Computed values

With r²SCAN+rVV10, we obtain for tetragonal (P42/nmc) HfO2 with Y on 6.25% of the cation sites and compensating vacancies on 1.56% of the O sites, with the dopants filling adjacent cation planes in turn, normal to the polar phase's b axis (stress-free, Hf30Y2O63 cell) (remark: the tetragonal cell is distorted, and is tetragonal only on average) a volumetric mass density of 10.201 g/cc.
With DD-PBE0 on HSE06 geometries, we obtain for C on the N site next to Li on the Al site in wurtzite aluminium nitride (P6$_3$mc, #186) (charge 0, spin 1/2, about Cs symmetry, nucleus: Al with 3 N at 1.84 to 2.01 Å, 1 C at 1.90 Å and 2 Al at 2.53 Å, 1.9 Å from the atom with the most spin) (remark: this charge is never the stable one) an aluminum-27 nuclear quadrupole coupling eQV_zz/h of 17.6 MHz and a Voronoi spin population of the atom of 0.005 electrons.
Calculations on diffusion of the interstitial B along the coincidence interface of Al3Sc(111) with Ta-terminated WC-type TaN(0001) (matched at 1:4 surface cells, rotated by 0°, TaN strained by -1.6% and -1.6%) with RPBE (remark: the same calculation in r2SCAN missed its lab check; an idealized interface) yield a migration energy along [10-1] of 1.71 eV, a migration energy along [-12-1] of 1.71 eV, an excess migration barrier over bulk for the easiest direction of 0.14 eV and a migration barrier in the easiest direction minus the bulk's, plus the segregation energy of -0.62 eV.
Calculations on C on the B site next to a B vacancy in h-boron nitride (at the measured lattice, charge 0, Cs symmetry, local vibrational mode: the only one, mainly a stretch of N-C) with RPBE (remark: may lie within the host's longitudinal optical band) yield a harmonic vibrational wavenumber of 1547 cm^-1.
Calculations on a Zn atom (bonded to 4 O at 1.95 to 2.05 Å) in amorphous 1:1:2 indium-gallium-zinc oxide (defect-free, quenched sample 8) with DFT-r2SCAN (remark: such values missed their lab check; a learned potential made the glass) yield a C_Q(⁶⁷Zn) of -20.1 MHz and an asymmetry parameter of the nuclear quadrupole interaction of 0.43.
With RPBE ΔSCF on r²SCAN+rVV10 geometries, we obtain for a C atom (in C5HF4O2; bonded to 2 F and C; one of 2 alike) of reacted hexafluoroacetylacetone (enol) (split into C5HF4O2 (on Ti), 2 × F (on Ti) and H (on Ti)) on bare Ti(0001) (coverage 0.84 per nm²) (remark: not checked against measurements; other products may be lower) a core-level C 1s binding-energy shift (relative to C bonded to 3 F and C in gaseous Hhfac, a mean over 2 such atoms, after adding the adsorbate-free surface's work function) of -6.00 eV.
With DFT-r2SCAN, we obtain for Fe migration by the vacancy mechanism in TiB2 (P6/mmm) (on Ti's site, paired with a vacancy of Ti, rich limits set by the pure elements or spontaneous vacancies, ignoring other compounds) (remark: this method missed its lab check; may not be converged with the cell's size; diffusion in real samples may be far faster) an activation energy of diffusion with equilibrium vacancies, Ti-rich of 10.40 eV and an activation energy of diffusion with equilibrium vacancies, B-rich of 7.04 eV.
Calculations on the polar Pca2₁ phase of ZrO$_2$ with 6.25 cat.% La and 3.12 cat.% Mo (stress-free, one quasi-random Zr29La2MoO64 cell, uniform polarization reversal with the polar and spacer layers swapping roles) with HSE06 on r²SCAN+rVV10 geometries yield a calculated band-gap energy (at the transition state) of 3.40 eV.
Calculations on Sn at the Σ13 (431)[-111] symmetric tilt grain boundary in bcc Mo (substituting for Mo, 3.95 solute atoms per nm²) with PBEsol + Landauer transport (remark: the same calculation in r2SCAN missed its lab check on pure metals' clean boundaries; may not be converged) yield an excess specific resistance relative to the clean boundary of 0.243 fΩ m², a specific resistance of 1.01 fΩ m², a mean electron reflection probability of 55.4 % and a G/A (Landauer) of 0.5464 ×10¹⁵ S/m².
Calculations on Mo diffusion along the coincidence interface of Ir(111) with O-terminated α-quartz SiO2(0001) (matched at 13:4 surface cells, rotated by 13.9°, SiO2 strained by -0.4% and -0.4%) with DFT-PBEsol (remark: the same calculation in r2SCAN missed its lab check; an idealized interface; metastable, as the host can rebuild around the defect) yield a ΔE$_{int}$ for Mo (interstitial or interstitialcy, relative to the most stable Mo state there) of 0.96 eV.
Calculations on the aqueous conversion of [Mn(C6H4O2)2(H2O)]²⁻ (distorted trigonal bipyramidal, sextet, ligand bound by 4 phenolic O) to [Mn(C6H4O2)2(H2O)2]²⁻ (square pyramidal, sextet, ligand bound by 3 phenolic O) (balanced by liquid water; ligand, in any protonation state: catecholate) with r²SCAN-D4/SMD//B3LYP-D4 with no outer waters (remark: not checked against measurements) yield a standard Gibbs energy change (ΔG°, 25 °C) of 9.9 kJ mol⁻¹.
Calculations on the recoil ejection of Cl from the surface of Cl/Al(111) at a coverage of 3.6 atoms/nm² (kick along the outward normal to the Cl atom, which has 1 Cl-Al bond to the surface and is outermost, 0.83 nm² cell at 0 K) with r²SCAN molecular dynamics (remark: not checked against measurements) yield an outward kinetic energy left to the fragment of 1 Cl and 1 Al once it has escaped (estimated after a recoil of 4.139 eV) of 0.07 eV, an outward kinetic energy left to the fragment of 1 Cl and 1 Al once it has escaped (estimated after a recoil of 4.703 eV) of 0.36 eV, an outward kinetic energy left to the fragment of 1 Cl and 1 Al once it has escaped (estimated after a recoil of 6.071 eV) of 1.25 eV and an outward kinetic energy left to the fragment of 1 Cl and 1 Al once it has escaped (estimated after a recoil of 6.706 eV) of 1.03 eV.
Calculations on a Cl atom (bonded to Mo; 2.4 Å above the adsorbate-free surface's top heavy atom) of intact adsorbed MoOCl4 on bare monoclinic HfO2(-111) (coverage 0.76 per nm²) with r²SCAN ΔSCF on r²SCAN+rVV10 geometries (remark: its lab check passed, but had no case like this) yield a Cl 2p3/2 binding energy (referenced to the vacuum level of the adsorbate-free surface, calibrated to one measured line) of 204.29 eV.
Calculations on C on the O site next to Mg on the Zr site in monoclinic zirconium(IV) oxide (P2$_1$/c, #14) (charge -1, spin 1/2, on the O site with 3 Zr at a mean 2.09 Å, about C1 symmetry, nucleus: C with 1 O at 1.40 Å, 3 Zr at 2.27 to 2.61 Å and 1 Mg at 2.50 Å, part of the defect and with the most spin) with PBEsol on HSE06 geometries (remark: this charge is never the stable one) yield a carbon-13 contact hyperfine coupling of 35.3 MHz, a b(¹³C) (where A∥ = a + 2b) of 48.7 MHz and a Voronoi spin population of the atom of 0.548 electrons.
With LAK on r²SCAN geometries, we obtain for an O atom (bonded to 2 In and 1 Ga; 2.44 Å from the defect) at interstitial H (charge +1; as a hydroxyl; nearest metals Zn at 2.4 Å, In at 2.6 Å, In at 2.7 Å, In at 2.8 Å and In at 3.4 Å) in amorphous 3:1:1 indium-gallium-zinc oxide (remark: such values missed their lab check; a learned potential made the glass) a ¹⁷O C_Q of 5.03 MHz.
Calculations on Se on As's site next to interstitial H in zinc-blende GaAs (F-43m) (charge +1, spin 1/2, about C3v symmetry, nucleus: As with 4 Ga at 2.42 to 2.46 Å, 3.63 Å from the atom with the most spin, mean of 3 alike) with DD-PBE0 on HSE06 geometries (remark: this charge is never the stable one; the isotropic part lacks core polarization) yield an isotropic hyperfine coupling to arsenic-75 of 17.1 MHz and a b(⁷⁵As) (anisotropic hf term, A∥ = a + 2b) of 1.86 MHz.
Calculations on V_N near the Si$_3$N$_4$/Si(111) interface (5.4 Å into the amorphous Si3N4 from interface 1, at a site bonded to 3 Si) with DFT-HSE06 (remark: one site in one model; one charge is only metastable; the defect moves or rebonds away from this site; this method missed its lab check) yield a (0/-1) charge transition level above the Si VBM of -0.16 eV, an E$_{CBM}$(Si) − ε(0/-1) of 1.29 eV, a Fermi level above the amorphous Si$_3$N$_4$ VBM at which charge states 0 and -1 have equal formation energy of 1.30 eV and a conduction band minimum of amorphous Si$_3$N$_4$ minus the (0/-1) charge transition level of 3.14 eV.
Calculations on In on the N site in divanadium nitride (V$_2$N) (P-31m, #162) (the lowest of the inequivalent sites, rich limits set by the pure elements or spontaneous vacancies, ignoring other compounds) with DFT-r2SCAN (remark: not checked against measurements) yield a heat of solution of bulk indium at the V-rich limit of 6.24 eV and a heat of solution of bulk indium at the N-rich limit of 9.52 eV.
With r²SCAN+rVV10, we obtain for the reaction SiH4(g) + NH2* → NH(SiH3)* + H2(g) (exchange with a surface group; the molecule's Si atom gives one of its own H atoms to the leaving group, and takes the surface's) at a surface In atom on otherwise clean InN(10-10) (a neighbouring N bears H, 1.61 nm² cell) (remark: not checked against measurements; the surface rearranged as it relaxed) an energy of reaction between isolated reactants and isolated products of -0.47 eV.
Calculations on La on the Zr site next to H at an interstitial site in ordered Hf$_{0.5}$Zr$_{0.5}$O$_2$ (Pc, #7) (polar orthorhombic phase, Hf and Zr in alternate (001) planes, charge -2, C1 symmetry, local vibrational mode: the highest of 3) with RPBE at r²SCAN's lattice yield an ω$_{harm}$ (96-site cell, 1 k-point) of 1423 cm^-1.
Calculations on the band of the rock of CH3 bonded to O (2 modes per cell) at the reacting site before the step OMe* + H* → MeOH (earlier: MeOH dissociates at a bond to H) on bare rhodium (111) substrate (1.0 nm² cell) with rev-vdW-DF2 (remark: not checked against measurements) yield an IR intensity per cell with the field normal to the surface of 0.0 km/mol.
Calculations on an In atom (bonded to 5 O; 3.00 Å from the defect) at an O vacancy (charge +2; the missing O was bonded to 3 In and 1 Zn; nearest metals Zn at 2.2 Å, In at 2.4 Å, In at 2.5 Å, In at 2.6 Å and In at 3.0 Å) in amorphous In-Ga-Zn oxide (In:Ga:Zn = 5:1:3) with LAK on r²SCAN geometries (remark: such values missed their lab check, which had only other elements; a learned potential made the glass) yield a C_Q(¹¹⁵In) of 253 MHz.
Calculations on the reaction Mo((CH3)3CN)2(N(CH3)2)2* → Mo((CH3)3CN)(N(CH3)2)2* + (CH3)3CN* on Si-terminated tetragonal MoSi2(112) precovered with 19.4 Mo per nm² (1.65 nm² cell) with harmonic transition-state theory on r²SCAN+rVV10//rev-vdW-DF2 (remark: the same calculation in rev-vdW-DF2 missed its lab check on clean surfaces' barriers; an adsorbed state may be short-lived; only an estimate, as no saddle converged; may be too fast, as any rise to the separated fragments isn't counted) yield a log10 of the rate constant of the forward reaction in s⁻¹ at 200 °C of 10.0, a log10 of the rate constant of the forward reaction in s⁻¹ at 300 °C of 10.8 and a log10 of the rate constant of the forward reaction in s⁻¹ at 400 °C of 11.3.
With DFT (LDA), we obtain for CaO:Be (rock salt, 4 Be_Ca in 16 f.u.) (one quasi-random cell, stress-free) (remark: not checked against measurements) an energy with respect to 0.75 rock-salt CaO + 0.25 wurtzite BeO of 313.6 meV per formula unit.
Calculations on Al on the Si site next to H at an interstitial site in zircon-type ZrSiO$_4$ (charge 0, C1 symmetry, local vibrational mode: the 3rd highest of 4, a bend or wag of H across its bond to O, in a phonon gap) with DFT-r2SCAN yield a fractional contribution of the defect's hydrogen atom to the kinetic energy of the mode of 0.74, a normalized kinetic energy distribution (KED) weight in the mode for a neighboring O atom 0.98 Å away from the defect's H of 0.12 and an angle of the mode eigenvector to the crystallographic c axis at the defect's hydrogen atom of 20 °.
With RPBE//rev-vdW-DF2, we obtain for the reaction Ru(cymene)(tmm)* → Ru(CH2C(CH)CH2)(cymene)* + H* on Ru(0001) precovered with 7.5 CO per nm² (1.59 nm² cell, cymene: p-cymene, tmm: trimethylenemethane) (remark: a lower path may have been missed; the reactant is unbound in this method, so this means little) an energy barrier for the surface reaction from the adsorbed initial state of 0.55 eV.
With DFT-HSE06, we obtain for Ba on Ga's site in luzonite Ga3AlAs4 (P-43m) (an ordered alloy) a shortest Ba–As separation, defect charge +1 of 2.92 Å, a distance of the Ba atom from the lattice site, charge +1 of 0.98 Å, a shortest Ba–As separation, defect charge 0 of 2.94 Å, a distance of the Ba atom from the lattice site, charge 0 of 0.91 Å, a shortest Ba–As separation, defect charge -1 of 2.97 Å and a distance of the Ba atom from the lattice site, charge -1 of 0.72 Å.
Calculations on an In atom (bonded to 6 O at 2.09 to 2.34 Å) in amorphous 10:1:1 indium-gallium-zinc oxide (defect-free, quenched sample 5) with HSE06 on r²SCAN geometries (remark: such values missed their lab check, which had only other elements; a learned potential made the glass) yield a C_Q(¹¹⁵In) of -170 MHz.
Calculations on the ligand transfer O* + Hacac → O-H* + acac*, which hands acac to a top Ga atom (originally bonded to 3 O) on adsorbate-free β-Ga$_2$O$_3$(010) (1.37 nm² cell) with r²SCAN+rVV10 (remark: not checked against measurements; the surface is metastable, as it has a lower form) yield a reaction energy relative to the separated reactants, surface in its most stable configuration found of -3.84 eV.
With ωB97M-V//ωB97X-D3(BJ), we obtain for gaseous MnCp(CO)(SMe2)⁻ (quartet, in loosely held pieces, anion of: carbonyl(cyclopentadienyl)(dimethyl sulfide)manganese) (remark: a ground state's spin is unsure; spin-contaminated) an electronic energy of the doublet relative to the quartet of 0.29 eV.
Calculations on wurtzite AlN co-doped with Ca (16.7% of cation sites) and Si (16.7% of cation sites) ((0001) film at -1% biaxial strain, one quasi-random Al32Ca8Si8N48 cell, lowest unconstrained path found for polarization reversal in 48 formula units) with HSE06 on r²SCAN+rVV10 geometries yield a calculated band-gap energy (at the transition state) of 3.61 eV.
With DFT-PBEsol, we obtain for polar orthorhombic (Pca21) HfO2 with Ca on 6.25% of the cation sites and compensating vacancies on 3.12% of the O sites ((001) film at 0% biaxial strain, one quasi-random Hf30Ca2O62 cell, uniform polarization reversal with the polar and spacer layers swapping roles) (remark: not checked against measurements) a transition-state energy for polarization switching, relative to the initial polar state of 67.8 meV per formula unit, a reaction energy of polarization switching, E$_{final}$ − E$_{initial}$, without dopant rearrangement of 44.5 meV per formula unit and a ½ΔP on switching, c-axis component of 47.3 μC/cm².